Y substituting for Ca (next to 1 Ca, 12 Mg and 3 Sr) in SrCa3Mg8 (space group P3m1) (1 in 9) was studied in DFT (PBE), where its lattice constant a equals 6.296 Å, its lattice constant c equals 10.07 Å, its mean distance from the doped site to its 16 nearest neighbours equals 3.678 Å and its change in volume per atom equals -0.809 %.

Within PBE+D3(BJ), hexagonal MoWS2Te2 (space group P-6m2) is found to have a lattice constant a of 3.308 Å and a lattice constant c of 12.99 Å.

Within DFT (PBE), B replacing Ga (site 3 of 3) in monoclinic gallium aluminum nitride GaAlN2 (space group Cm) (1 of 9 replaced) is found to have a lattice constant a of 11.53 Å, a lattice constant b of 3.138 Å, a lattice constant c of 7.432 Å, a mean distance from the doped site to its 4 nearest neighbours of 1.672 Å and a change in volume per atom of -3.273 %.

B replacing Si (site 2 of 2) in orthorhombic GeSi3O8 (space group Cmmm) (1 of 6 replaced) was studied in DFT (PBE), where its lattice constant a equals 6.135 Å, its lattice constant b equals 6.196 Å, its lattice constant c equals 5.417 Å, its mean distance from the doped site to its 6 nearest neighbours equals 1.952 Å and its change in volume per atom equals 2.234 %.

P replacing S (site 4 of 6) in monoclinic Zn6Be2S6TeSe (space group Pm) (1 of 12 replaced) was studied in DFT (PBEsol), where its lattice constant a equals 6.610 Å, its lattice constant b equals 3.705 Å, its lattice constant c equals 12.76 Å, its mean distance from the doped site to its 4 nearest neighbours equals 2.264 Å and its change in volume per atom equals -0.405 %.

Within DFT (PBEsol), F replacing O (6-fold site) in tetragonal barium strontium titanium oxide BaSrTi2O6 (space group I4mm) (1 of 24 replaced) is found to have a lattice constant a of 5.565 Å, a lattice constant c of 7.929 Å, a mean distance from the doped site to its nearest neighbour of 2.137 Å and a change in volume per atom of -0.042 %.

Ga replacing Sn (next to 4 Ge) in trigonal Sn2SiGe3 (space group P3m1) (1 of 8 replaced) was studied in DFT (PBE), where its lattice constant a equals 4.209 Å, its lattice constant c equals 10.43 Å, its mean distance from the doped site to its 4 nearest neighbours equals 2.488 Å and its change in volume per atom equals -1.985 %.

Within DFT (PBE), monoclinic SnSiGe2 (space group Cm) is found to have a lattice constant a of 7.233 Å, a lattice constant b of 4.174 Å, a lattice constant c of 7.256 Å, a density of 4.694 g/cm³, a mean distance to the nearest neighbour of 2.490 Å and a mean distance from Si to its 4 nearest neighbours of 2.493 Å.

Within DFT (PBEsol), orthorhombic intermetallic NbMo2Al (space group Ama2) is found to have a lattice constant a of 4.997 Å, a lattice constant b of 7.057 Å and a lattice constant c of 7.068 Å.

Within DFT (PBEsol), monoclinic hafnium titanium oxide HfTiO4 (space group C2/m) is found to have a lattice constant a of 10.76 Å, a lattice constant b of 3.869 Å, a lattice constant c of 7.725 Å, a density of 6.430 g/cm³, a mean distance to the nearest neighbour of 1.957 Å and a β of the conventional cell of 111.1 °. In the lab, HfTiO4 (Pbcn) shows a density of 7.21 g/cm³.

Sc replacing Hf in orthorhombic SnHf2GeO8 (space group Immm) (1 of 6 replaced) was studied in r2SCAN meta-GGA, where its lattice constant a equals 6.240 Å, its lattice constant b equals 6.645 Å, its lattice constant c equals 6.714 Å, its mean distance from the doped site to its 6 nearest neighbours equals 2.098 Å and its change in volume per atom equals 0.169 %.

Within DFT (PBEsol), rhombohedral cadmium tin oxide CdSnO3 (space group R32) is found to have a lattice constant a of 5.581 Å and a lattice constant c of 14.42 Å.

cubic C (space group Ia-3) was studied in DFT (PBEsol), where its lattice constant a equals 4.452 Å.

MoWSe4 (space group P-3m1) was studied in PBE+D3(BJ), where its lattice constant a equals 3.280 Å and its lattice constant c equals 25.52 Å.

Zr replacing Hf (site 1 of 2) in rhombohedral hafnium vanadium nitride Hf3VN4 (space group R-3m) (x_Zr = 16.7%) was studied in DFT (PBEsol), where its lattice constant a equals 3.135 Å, its lattice constant c equals 30.15 Å, its mean distance from the doped site to its 6 nearest neighbours equals 2.250 Å and its change in volume per atom equals 0.523 %.

Within PBE+D3(BJ), Ga replacing In (site 2 of 6) in trigonal In6Te3Se2S (space group P3m1) (1 of 24 replaced) is found to have a lattice constant a of 4.157 Å, a lattice constant c of 25.19 Å, a mean distance from the doped site to its 4 nearest neighbours of 2.574 Å and a change in volume per atom of -0.705 %.

Te replacing Se (next to 3 Ta) in hexagonal tantalum tungsten selenide TaWSe4 (space group P-6m2) (1 of 16 replaced) was studied in rev-vdW-DF2, where its lattice constant a equals 3.385 Å, its lattice constant c equals 13.16 Å, its mean distance from the doped site to its 3 nearest neighbours equals 2.782 Å and its change in volume per atom equals 1.741 %.

Within r2SCAN meta-GGA, monoclinic gallium aluminum phosphide Ga2Al3P5 (space group Cm) is found to have a lattice constant a of 12.81 Å, a lattice constant b of 3.866 Å, a lattice constant c of 9.461 Å and a β of the conventional cell of 119.5 °.

rhombohedral AlGa6P2As5 (space group R3m) was studied in r2SCAN meta-GGA, where its lattice constant a equals 3.965 Å and its lattice constant c equals 67.96 Å.

Within DFT (PBE), Bi replacing Te (site 1 of 3) in trigonal Cd4SeTe3 (space group P3m1) (1 of 12 replaced) is found to have a lattice constant a of 4.601 Å, a lattice constant c of 15.22 Å, a mean distance from the doped site to its 4 nearest neighbours of 2.886 Å and a change in volume per atom of 0.381 %.

hexagonal tungsten molybdenum nitride WMoN2 (space group P63/mmc) was studied in DFT (PBE), where its lattice constant a equals 2.857 Å and its lattice constant c equals 11.53 Å.

Within DFT (PBE), orthorhombic CrCTe (space group Pmn21) is found to have a lattice constant a of 3.394 Å, a lattice constant b of 4.706 Å, a lattice constant c of 5.789 Å, a density of 6.883 g/cm³, a mean distance to the nearest neighbour of 2.088 Å and a shortest distance between two atoms of 2.044 Å.

Within DFT (PBE), rhombohedral intermetallic Ag3Co3Sn2 (space group R-3m) is found to have a lattice constant a of 4.508 Å and a lattice constant c of 22.02 Å.

rhombohedral SnSi4C5 (space group R3m) was studied in DFT (PBE), where its lattice constant a equals 3.193 Å and its lattice constant c equals 39.43 Å.

Within DFT (PBE), Si substituting for P in wurtzite BP (space group P63mc) (1 in 18) is found to have a lattice constant a of 3.201 Å, a lattice constant c of 5.322 Å, a mean distance from the doped site to its 4 nearest neighbours of 2.023 Å and a change in volume per atom of 0.324 %.

HfTiCSi (space group Pm) was studied in DFT (PBEsol), where its lattice constant a equals 4.773 Å, its lattice constant b equals 3.224 Å and its lattice constant c equals 7.315 Å.

IrCo2 (space group Immm) was studied in DFT (PBEsol) (remark: doubtful), where its lattice constant a equals 2.571 Å, its lattice constant b equals 3.533 Å, its lattice constant c equals 7.498 Å, its density equals 15.12 g/cm³, its mean distance to the nearest neighbour equals 2.499 Å and its shortest distance between two atoms equals 2.499 Å.

monoclinic hafnium zirconium nitride HfZrN2 (space group C2/m) was studied in DFT (PBE), where its lattice constant a equals 10.70 Å, its lattice constant b equals 3.226 Å, its lattice constant c equals 5.605 Å, its density equals 10.39 g/cm³, its mean distance to the nearest neighbour equals 2.265 Å and its β of the conventional cell equals 100.1 °.

Within DFT (PBEsol), C replacing N (site 1 of 2) in beta-Si3N4 (space group P63/m) (x_C = 12.5%) is found to have a lattice constant a of 7.762 Å, a lattice constant c of 2.884 Å, a mean distance from the doped site to its 3 nearest neighbours of 1.835 Å and a change in volume per atom of 2.630 %.

Within DFT-LDA, cubic niobium nickel silicide NbNiSi (space group F-43m) is found to have a lattice constant a of 5.578 Å.

Within DFT (PBEsol), Bi replacing Mg (site 2 of 2) in trigonal magnesium zinc oxide MgZnO2 (space group P3m1) (1 of 8 replaced) is found to have a lattice constant a of 3.316 Å, a lattice constant c of 10.46 Å, a mean distance from the doped site to its 4 nearest neighbours of 2.221 Å and a change in volume per atom of 4.945 %.

Within DFT (PBEsol), monoclinic intermetallic Ni3Bi4 (space group C2/m) is found to have a lattice constant a of 12.78 Å, a lattice constant b of 4.120 Å, a lattice constant c of 5.676 Å, a density of 11.77 g/cm³, a mean distance to the nearest neighbour of 2.689 Å and a β of the conventional cell of 107.0 °.